r2SCAN, with a whole hole gives CoSi26C27 in F-43m (element: Co, hole: whole) a σ_abs at the first Co K-edge XAS peak (FCH) of 0.0189 Mb.